formula	space group	system	theory	remark	result
ZnF2(110) facet	-	reaction Zn* + F* + HI(g) → ZnI* + HF(g) at a top Zn atom (originally bonded to 5 F), 1.65 nm^2 surface supercell	r2SCAN+rVV10	not checked against measurements	ligand uptake energy (negative = exothermic) -0.47 eV
SiH3⁺ + Sn(SiH3)3 + 2e⁻ fragmentation channel of gas-phase Sn(SiH3)4 under electron impact	-	-	PBE0-D3(BJ)//ωB97X-D3(BJ)	not checked against measurements	0 K thermochemical limit for the reaction 10.91 eV
Sb in place of one Si atom 4.9 Å below the Ni/Si-terminated NiSi(111) surface	-	axes b < a < c	rev-vdW-DF2	-	Δz of Sb from the topmost clean-surface atoms (positive outward) -4.82 Å; Sb displacement from the ideal lattice site 0.12 Å; Sb–Ni NN distance 2.45 Å; Sb–Si NN distance 2.81 Å; Sb Bader charge 0.41 e; largest host-lattice atomic displacement u_max 0.27 Å
ZrO2 (polar orthorhombic Pca2₁) doped with B on 6.25% of the cation sublattice and charge-balanced by vacancies on 1.56% of O sites	-	stress-free, one Zr30B2O63 SQS, monodomain, 1 = long axis, 3 = polarization direction with fluorite as the nonpolar reference	r2SCAN+rVV10	not checked against measurements	second-order elastic constant C11 343 GPa; second-order elastic constant C22 348 GPa; second-order elastic constant C33 345 GPa; second-order elastic constant C23 126 GPa; second-order elastic constant C13 115 GPa; second-order elastic constant C12 139 GPa
gas-phase dissociative ionization e⁻ + SnMe3(Me-amd) → SnMe2(Me-amd)⁺ + CH3 + 2 e⁻	-	Me-amd: N,N'-dimethylacetamidinato	B2GP-PLYP-D3(BJ)//ωB97X-D3(BJ)	not checked against measurements	0 K thermochemical limit for the reaction 7.56 eV
one Pd atom on suspended single-layer 1H-WSe2 with two adjacent Se2 double vacancies, each an empty column	-	-	HSE06+rVV10 on r2SCAN+rVV10 geometries	the same calculation in r2SCAN+rVV10 missed its lab check	maximum binding energy over all sites, relative to the free atom (positive = bound) 4.06 eV; relative energy of the permeation transition state (reference: isolated atom) -2.66 eV; energy at the most stable site relative to an adatom on the pristine sheet -2.17 eV; energy relative to an adatom on the pristine sheet at the transition state for passing through -0.77 eV
reaction Ru(cyclo[CCHCHCHCH])(Cp)* → Ru(Cp)* + cyclo[CCHCHCHCH]* on Ru(10-11)	-	-	r2SCAN+rVV10//rev-vdW-DF2	this method puts whole depositions too far uphill	energy of reaction with all species adsorbed separately -0.06 eV
melt-quenched amorphous InGaZnO4 (quench rate 270 K/ps)	-	Ga atom (bonded to 5 O; 3.86 Å from the defect) at an O vacancy (charge 0; the missing O was bonded to 2 In and 2 Zn; nearest metals Zn at 1.7 Å, In at 1.9 Å, In at 2.1 Å, Zn at 2.6 Å and Zn at 3.2 Å)	r2SCAN	such values missed their lab check; a learned potential made the glass	nuclear quadrupole coupling constant C_Q of ⁷¹Ga -8.1 MHz; asymmetry parameter of the nuclear quadrupole interaction 0.65
bare m-HfO2(-111) surface	-	surface Hf atom (bonded to 6 O, and to N of the adsorbate; 0.9 Å below the adsorbate-free surface's top heavy atom; one of 3 alike) beside the adsorbed product of the step HfCp(NMe2)3 → Hf(C5H5)(NMe2)2* + NMe2*, surface concentration Γ = 0.76 nm⁻²	r2SCAN ΔSCF on r2SCAN+rVV10 geometries	its lab check passed, but had no case like this; the product may have lower forms; less sure for a transition metal in a compound	Hf 4f7/2 relative binding energy (substrate line set to zero) -0.10 eV; initial-state component of the Hf 4f7/2 binding energy shift with respect to the substrate line -0.08 eV; core-hole screening contribution to the Hf 4f7/2 BE shift relative to the substrate signal -0.02 eV
α-cristobalite SiO2(101) with 4.9 single silanols per nm²	-	surface O atom (bonded to Si, and to Zn of the adsorbate; 0.3 Å below the adsorbate-free surface's top heavy atom) beside the adsorbed product of the step O-SiMe3* + ZnEt2 → O-ZnEt* + SiMe3Et (earlier: SiMe3(NMe2) binds at O-H and loses NMe2 as HNMe2), coverage 0.61 per nm²	r2SCAN on r2SCAN+rVV10 geometries	the product may have lower forms	initial-state Bader charge of O (no core hole) -1.48 e; Q_Bader of O (final state, incl. core-hole charge) -0.83 e
P6_3mc ZnO	-	(0001) layer biaxially strained by +3%	r2SCAN	the same calculation in HSE06 missed its lab check	calculated energy gap 1.28 eV
H at the coincidence interface of Cu(111) with β-Si3N4(0001)	-	one solute atom per 0.50 nm², matched at 9:1 surface cells, rotated by 0°, Si3N4 strained by -0.3% and -0.3%	PBEsol	not checked against measurements; an idealized interface, with no sites tried inside the Si3N4	minimum segregation energy over all sites, relative to an interstitial site in bulk Cu (negative if bound) -0.16 eV
beta-Ga2O3	C2/m	interstitial F, charge -1, no free-carrier scattering, 1e20 defects/cm³, averaged over directions	PBEsol (partly with r2SCAN force constants) + T-matrix and Boltzmann transport	the same calculation in r2SCAN missed its lab check on dopants that give free carriers; the defect's scattering is probably a little low	lattice contribution to the thermal conductivity at 200 K 22.8 W/mK; lattice contribution to the thermal conductivity at 400 K 11.0 W/mK; lattice contribution to the thermal conductivity at 600 K 7.33 W/mK
gaseous Mg(vinyl)Cl	-	name: chloro(vinyl)magnesium	binary-encounter-Bethe (BEB) theory on Hartree-Fock orbitals with an ωB97M-V threshold	not checked against measurements	10 eV total electron ionisation (EI) cross-section 0.00418 Å²; 12 eV total electron ionisation (EI) cross-section 0.503 Å²; 15 eV total electron ionisation (EI) cross-section 2.12 Å²; 20 eV total electron ionisation (EI) cross-section 4.76 Å²; 30 eV total electron ionisation (EI) cross-section 8.11 Å²; 50 eV total electron ionisation (EI) cross-section 10.5 Å²
free pair of neutral helium and lithium atoms	-	lowest-energy spin-unrestricted solution found	scalar-relativistic r2SCAN	-	expectation value of S² at a separation of 0.6 Å 0.75; expectation value of S² at a separation of 0.7 Å 0.75; expectation value of S² at a separation of 0.8 Å 0.75; expectation value of S² at a separation of 0.9 Å 0.75; expectation value of S² at a separation of 1 Å 0.75; expectation value of S² at a separation of 1.1 Å 0.75
amorphous 2:3:1 indium-gallium-zinc oxide	-	Zn atom (bonded to 5 O; 3.53 Å from the defect) at an O vacancy (charge 0; the missing O was bonded to 1 In and 3 Ga; nearest metals In at 1.8 Å, Ga at 2.0 Å, Ga at 2.3 Å, Ga at 2.3 Å and Zn at 3.5 Å)	HSE06 on r2SCAN geometries	such values missed their lab check; a learned potential made the glass; the sign means little, as η is near 1	⁶⁷Zn quadrupolar coupling constant C_Q -20.3 MHz